According to TASK, O vacancy in the vicinity of the a-SiO$_2$/a-La$_2$O$_3$ interface (2.4 Å from interface 1 on the amorphous La$_2$O$_3$ side) (remark: one site in one model; the glass itself may hold the carrier; a broken-symmetry spin state; the same calculation in HSE06 missed its lab check) has a transition level above valence band of amorphous La2O3 (-1/-2) of 4.31 eV.